We ran GGA-PBEsol on Cd2Sn2AsP3 in Fmm2 and found that its volume is 25.6 Å³ per atom.
When vanadium-site gold (Au_V) in orthorhombic CaVO₃ in #62 (site fraction 1/8) is calculated with r2SCAN+SOC, the density of states within about 0.4 eV of the Fermi level is 0.307 states/eV per atom.
We ran GGA-PBEsol on bismuth-site antimony (SbBi) in BiTaO₄ in #30 (site fraction 1/4) and found that its substitution energy is 0.26 eV.
When indium-site zinc (ZnIn) in InPb₂I₅ in #69 (site fraction 1/4) is calculated with MN15, the theoretical widest gap near the Fermi level is 2.852 eV, the theoretical gap between filled and empty levels is 2.852 eV, the net spin moment of the cell is 1 μB and the largest spin moment on one atom is 0.379 μB.